## Y4CTe2 in C2/m
r2SCAN+rVV10 results
volume scaling exponent of the magnetic moment: 0.70
hydrostatic bulk modulus: 66.7 GPa

## Rh3Bi2S2 in R-3m
r2SCAN results
volume scaling exponent of the magnetic moment: 5.95
hydrostatic bulk modulus: 102 GPa